Ir5 P4 Ru3 in P4̄3m / r2SCAN, from the Fermi surface / average plasma frequency 6.98 eV
CaLa2PtGe2 in P21/m / r2SCAN, from the Fermi surface / average plasma frequency 1.10 eV